Computed values

Q: What does vdW-DF-cx give for GaHgTe2 in I4/mcm?
A: The mean atomic volume is 26.6 Å^3/atom.